Computed values

RPBE gives interfacial S in the Ir(111)/Ta-TaN(0001) coincidence interface (Ta-terminated TaN, WC structure type) (1 solute per 1.02 nm², 16:13 surface unit cell match, twist angle 13.9°, TaN strain 2.7% and 2.7%) (remark: not checked against measurements; an idealized interface, with no sites tried inside the TaN) a segregation energy from a substitutional site in bulk Ir (negative if bound) (most stable site) of -1.15 eV. PBEsol on r²SCAN geometries gives Fe migration by the vacancy mechanism in HfC (Fm-3m) (on C's site, paired with a vacancy of C) a magnetic moment of Fe (at the transition state) of 1.02 μB. r²SCAN + T-matrix and Boltzmann transport gives B on In's site in ZnInGaO4 (R3m) (ordered model, neutral, B relaxed off the site, like an interstitial beside a vacancy, 1e20 defects/cm³) (remark: this method missed its lab check; the real, disordered material conducts heat much less well) a mean phonon-defect scattering rate from the mass change alone (1 THz) of 0.19 ns⁻¹. DFT (r2SCAN) gives an additional B atom in a-TiN (ground-state site, average across supercells) (remark: a most stable site has a host atom moved to another place, and a lower one may have been missed; a learned potential made the glass) a distance from B to the nearest host atom of 1.48 Å and a coordination number of B of 8. optB88-vdW//rev-vdW-DF2 gives the reaction N2H4* → NH2NH* + H* on Rh(211) precovered with 1.7 (EtCp) per nm² (1.78 nm² cell) (remark: the same calculation in rev-vdW-DF2 missed its lab check on clean surfaces' barriers) an activation barrier from the adsorbed reactant of 0.71 eV and a reverse activation barrier from the separately adsorbed products of 1.07 eV. LC-ωPBE-D3(BJ)/SMD//B3LYP-D4 gives the aqueous cleavage of the In-P bond of In(OH)2(H2O)-PH2 (a cluster model of InP) by HF (3 further explicit waters, etchant at 1 mol/L, a path on which the metal first binds the new group) (remark: this method missed its lab check; includes the metal's uptake of water; the metal may hold too few waters) a Gibbs energy of the product complex relative to the separated reactants (25 °C) of -3.3 kJ/mol. r²SCAN+rVV10 predicts that an orthorhombic (Pca2_1) ZrO$_{2}$(001) ferroelectric capacitor with Mo(110) electrodes at zero bias (8 cation planes thick, bcc Mo strained to fit the film, abrupt single-domain model, polarization counted from cubic fluorite, with 1/2 N added for each outermost cation at its top interface, polarized toward the top interface, at the interface that the polarization points toward) (remark: not checked against measurements; the film reconstructed here) has an areal density of contacts from the film's Zr to the electrode's Mo of 30.0 per nm², a shortest length of contacts from the film's Zr to the electrode's Mo of 2.83 Å and a mean length of contacts from the film's Zr to the electrode's Mo of 3.45 Å. HSE06-D3(BJ)//r²SCAN+rVV10 with a ωB97M-V cluster correction gives the etch step H2O2(g) → H2O (near the surface, with no covalent bond to it) + O (on the site's neighbour Si and a further Si), with the surface's Si-Si parted (the first reaction of H2O2 near the C-Si back bond of (*Si)2(*SiH)CH; C in place of the reacting Si atom) on Si(100)(2×1) with two H atoms per dimer (one on each Si) (cell area 1.18 nm²) (remark: r2SCAN+rVV10 missed its lab check on barriers; another bond may react more easily) an activation barrier (from the adsorbed state) of 1.02 eV, a transition-state energy (relative to the separated reactants) of 0.66 eV, a reverse barrier of 6.42 eV and an overall barrier (largest rise from any state to a later one) of 1.02 eV. r²SCAN ΔSCF on r²SCAN+rVV10 geometries predicts that an F atom (in ClF; bonded to Cl) of reacted ClF3 (split into ClF (on O) and 2 × F (on Hf)) on bare monoclinic-phase HfO$_{2}$ (001) substrate (areal coverage of 0.95 per square nanometer) (remark: its lab check passed, but had no case like this; the surface is metastable, as it has a lower form; other products may be lower; less sure, as electrons probably drifted into a level that the hole pulls down) has a core-level F 1s binding energy (from the vacuum level of the adsorbate-free surface, calibrated to one measured line) of 689.88 eV. r²SCAN+rVV10 predicts that monolayer CuScP$_{2}$Se$_{6}$ with a CuInP$_{2}$S$_{6}$-type structure (upward-pointing dipole, relaxed from a polar starting structure) (remark: not checked against measurements; another form is lower than the polar one) has a shortest Sc-Se distance (Sc with 6 neighbors) of 2.67 Å, a longest Sc-Se distance (Sc with 6 neighbors) of 2.78 Å and a Cu-Se distance (Cu with 3 neighbors) of 2.37 Å. DFT (r2SCAN) gives ZrO$_{2}$ (P2$_{1}$/c) (baddeleyite lattice, a < b < c, β = 99°, stretched along [100], other σ$_{ij}$ = 0) (remark: on a k-mesh that may miss the band edges) a computed band gap (at 0% tensile strain) of 4.14 eV, a computed band gap (at 1% tensile strain) of 4.14 eV, a computed band gap (at 2.5% tensile strain) of 4.11 eV, a computed band gap (at 5% tensile strain) of 3.95 eV, a computed band gap (at 7.5% tensile strain) of 3.78 eV and a computed band gap (at 8.8% tensile strain) of 3.68 eV. HSE06 on r²SCAN geometries predicts that an O atom (neighbours Ga at 1.88 Å (which has 4 O), Zn at 1.91 Å (4 O), Zn at 1.94 Å (4 O), Zn at 2.35 Å (4 O); 2.41 Å from the defect) at interstitial H (charge -1; as H on metal; nearest metals Zn at 1.7 Å, Ga at 1.8 Å, Zn at 2.6 Å, Ga at 2.7 Å and Zn at 2.7 Å) in a-GaZnO (Ga:Zn = 1:1) (remark: such values missed their lab check; a learned potential made the glass; usually not the lowest form at this charge) has a quadrupole coupling C_Q of ¹⁷O of 3.59 MHz and a field-gradient asymmetry η of 0.38.